Ta2Au in Fmmm, (100) surface, 9.1 Å film by PBEsol => surface energy γ 2.6 J m-2
Nb3TaTi2(0 0 1) in No. 2, film thickness 13.8 Å by vdW-DF-cx => electronic density of states near the Fermi level (within about 0.2 eV) 1.531 states/eV per atom
Cu3Pt(1 0 0) in No. 139, film thickness 9.3 Å by r2SCAN => WF 4.9 eV
AuPdPt2Mg4(10-10) in No. 166, film thickness 6.5 Å by PBEsol => electronic density of states near the Fermi level (within about 0.2 eV) 0.318 states/eV per atom
RhScGe(0 1 0) in No. 62, film thickness 4.1 Å by HSE06 => WF 4.1 eV
glaserite-type Mo2NaCs3O8, neutral missing Cs atom (v_Cs) (6-fold site), 28-atom simulation cell by HSE06 => net magnetic moment of the simulation cell (spin only) 1 Bohr magnetons
AlCu2Sc3(1 0 1) in No. 123, film thickness 12.3 Å by PBEsol => surface energy γ 1.7 J m-2
Ca2MnRe3O16 in Cm by HSE06+D3(BJ) => calculated band gap Eg 3.6 eV
Au5Ni(1 0 0) in No. 12, film thickness 8.7 Å by HSE06 => calculated band gap Eg 0.0 eV
Pd2ZrSb in No. 194, neutral missing Zr atom (v_Zr), 32-atom simulation cell by HSE06 => electronic density of states near the Fermi level (within about 0.4 eV) 0.464 states/eV per atom
L21 AlRh2Mn(1 1 0), film thickness 8.4 Å by PBEsol => WF 4.7 eV
MgCaGe in No. 62 by MACE-MPA-0+D3(BJ) (machine-learned potential) => average volume per atom 22 Å^3/atom
Ru2BaO6(1 0 0) in No. 55, film thickness 6.0 Å by PBEsol+DMFT => maximum dynamically screened moment of a d shell in the paramagnetic state 0.495 Bohr magnetons, max. d-shell μ_inst 1.725 Bohr magnetons, mass enhancement m*/m 1.434
Mo3Ta2(0 0 1) in No. 123, film thickness 8.0 Å by r2SCAN => mean nearest-neighbour distance 2.707 angstrom, slab thickness between the outermost nuclei 6.160 angstrom, minimum interatomic distance 2.686 angstrom
Ag4CuNi4 in C2/m by PBEsol => formation energy per atom 0.1 eV per atom
BiMgS2Br(1 0 0) in No. 12, film thickness 6.3 Å by HSE06 => ionization energy 5.9 eV
wolframite-type NbGaO4(0 0 1), film thickness 4.9 Å by r2SCAN+D3(BJ)-ATM => surface energy γ 1.4 J m-2
NiCoPd2Sb8 in No. 2 by MACE-MPA-0 (machine-learned potential) => shear modulus (VRH average) 33.48 GPa, Hill-averaged Young's modulus 88.85 GPa, largest normal-mode wavenumber at the simulation cell's Brillouin-zone center 239.0 cm-1, enthalpy of mixing ΔH_mix from the P21/c end members PdNiSb4 and PdCoSb4 -1.640 meV atom⁻¹, Poisson's ratio (Voigt–Reuss–Hill average) 0.327, aggregate compressional wave velocity VP 3.977 km/s
Pd2Mg4Ca(0 0 1) in No. 136, film thickness 11.0 Å by PBEsol => WF 3.8 eV
GaIn5P4Sb2 in No. 156, neutral missing In atom (v_In) (site 3 of 5), 36-atom simulation cell by LDA (remark: doubtful) => net magnetic moment of the simulation cell (spin only) 0.000 Bohr magnetons, largest atomic spin magnetic moment 0.000 Bohr magnetons
Cu4Hf3Si2 in No. 189 by r2SCAN => electronic density of states near the Fermi level (within about 0.4 eV) 0.310 states/eV per atom
Sn3ZrS4Se4 in No. 12 by HSE06 => calculated largest Eg near the Fermi energy 0.807 eV, calculated occupied-unoccupied gap 0.807 eV
AlAu2Hf(10-10) in No. 194, film thickness 7.6 Å by HSE06 => calculated band gap Eg 0.0 eV
BiIn2Ag9 in No. 123, neutral missing Ag atom (v_Ag) (site 2 of 4), 24 atoms per supercell, pure elements as reference by PBEsol => E_f 0.7 eV
Mo3Sb in No. 223 by SG4 => average volume per atom 16 Å^3/atom
PdPtSc2, (110) film, roughly 9 angstroms thick by HSE06 => calculated band gap Eg 0.0 eV
KFeMo2O8 in P-3m1, (10-10) surface, 9.8 Å film by r2SCAN => electron affinity (EA) 4.7 eV
MgMnSn4 in Fmmm, neutral Mn vacancy, 24-atom cell by PBEsol+DMFT => maximum dynamically screened moment of a d shell in the paramagnetic state 2.773 Bohr magnetons, max. d-shell μ_inst 3.153 Bohr magnetons
RhNbZr2 in No. 123, Ni dopant on a Rh site (Ni_Rh), sublattice concentration 1/8 by PET-OMat-S (machine-learned potential) => ΔE_sub 0.9 eV
Sn2IrRhBa in No. 129 by LDA (remark: doubtful: it includes the strain energy of another functional's geometry) => formation energy per atom -0.5 eV per atom
BiY2SbO6 in No. 146 by MACE-MPA-0+D3(BJ) (machine-learned potential) => transverse sound velocity vt of the polycrystalline aggregate 2.141 km/s, θD from the mean sound velocity 277.3 K
Mo3TiSi2C6 in No. 156, Nb dopant on a Ti site (Nb_Ti), sublattice concentration 1/4 by r2SCAN => ΔE_sub 0.9 eV